Computed values

Si dangling bond (backed by three O) near the interface of SiO2 on Si(001) under 1.5% biaxial tension, a-SiO<sub>2</sub> side of interface 2, d = 3.6 Å / hybrid DFT (HSE06) (remark: one site in one model; one charge is only metastable; this method missed its lab check) / vertical level above valence band of Si (charge -1 to 0) 0.43 eV / relaxation energy after the vertical transition (charge -1 to 0) 1.31 eV / mass-weighted displacement ΔQ between the charge states (0/-1) 1.9 amu^½ Å
Si dangling bond (backed by three Si) near the interface of HfO2/nitrided SiO2 on Si(001), 1.1 Å inside the Si from interface 1, where its top (001) surface meets SiO<sub>2</sub> / hybrid DFT (HSE06) (remark: one site in one model; this method failed its lab check) / vertical level above valence band of Si (charge +1 to 0) 0.56 eV / relaxation energy after the vertical transition (charge +1 to 0) 0.15 eV / vertical level above valence band of Si (charge 0 to +1) 0.07 eV / relaxation energy after the vertical transition (charge 0 to +1) 0.34 eV / mass-weighted displacement ΔQ between the charge states (+1/0) 2.9 amu^½ Å
missing Si atom close to the Si<sub>3</sub>N<sub>4</sub>/Si(001) heterointerface, 3.8 Å deep on the Si side of interface 2, 4 Si bonds at the site / hybrid DFT (HSE06) (remark: one site in one model; includes a wider rearrangement of the stack; this method missed its lab check) / vertical level above valence band of Si (charge 0 to -1) 0.83 eV / relaxation energy after the vertical transition (charge 0 to -1) 0.15 eV / vertical level above valence band of Si (charge -1 to 0) 0.52 eV / relaxation energy after the vertical transition (charge -1 to 0) 0.15 eV / mass-weighted displacement ΔQ between the charge states (0/-1) 1.4 amu^½ Å
interstitial H near the interface of HfO2 on Si(001), 0.9 Å into the Si from interface 1, the upper (001) face of Si against HfO2, bonded to 1 O at charge +1, bonded to 1 Si at charge -1 / hybrid DFT (HSE06) (remark: one site in one model; one charge is only metastable; its depth differs with its charge; this method missed its lab check; includes rebonding) / vertical level above valence band of Si (charge 0 to +1) 0.70 eV / relaxation energy after the vertical transition (charge 0 to +1) 0.92 eV / mass-weighted displacement ΔQ between the charge states (+1/0) 9.2 amu^½ Å